Simulation summary

orthorhombic Co1 Ni2 Zn1 in Cmmm by r²SCAN => resistivity times mean free path along worst axis 10.6 ×10⁻¹⁶ Ω m², spin polarisation of current 43 %
ZrTi2W in P4/mmm by r²SCAN => resistivity times mean free path along worst axis 11.0 ×10⁻¹⁶ Ω m²